{"formula": "cubic CSnTi₃", "sg": "Pm3̄m, no. 221", "xc": "DFT (r2SCAN)", "density of states within about 0.2 eV of the Fermi level [states/eV per atom]": 1.092}
{"formula": "monoclinic CuKPRb", "sg": "P2₁/m, no. 11", "xc": "DFT (r2SCAN)", "volume [Å³ per atom]": 28}
{"formula": "monoclinic MoS₆Se₂V₃", "sg": "C2/m, no. 12", "xc": "PET-MAD-S 1.6 (machine-learned potential)", "remark": "without LO-TO splitting", "top optical phonon [cm⁻¹]": 389}
{"formula": "tetragonal GaMnNiPd", "sg": "I4̄m2, no. 119", "xc": "DFT-LDA", "volume [Å³ per atom]": 12}